First-principles data

crystal & space group & theory & average volume per atom [Å3/atom] \\
\hline
tetragonal Ge2MoNb2 & P4/mbm & AM05 & 15.8 \\